{"formula": "Ga2 In4 Se3 Te3", "sg": "Cm", "case": "two-dimensional crystal, 1 ML", "xc": "r2SCAN+D3(BJ)", "energy of formation [eV per atom]": -0.46}
{"formula": "Mo1 Pt2 Se8 V1", "sg": "P2", "xc": "LDA", "remark": "doubtful: it includes the strain energy of another functional's geometry", "energy of formation [eV per atom]": -0.43}
{"formula": "ordered In₀.₂₅Al₀.₆₂₅Ga₀.₁₂₅Sb₀.₂₅As₀.₇₅", "sg": "Fmm2", "xc": "mBEEF", "energy of formation [eV per atom]": -0.44}
{"formula": "Ba2Pb2HfZr3O12", "sg": "P-4m2", "xc": "LDA", "remark": "doubtful: it includes the strain energy of another functional's geometry", "energy of formation [eV per atom]": -3.23}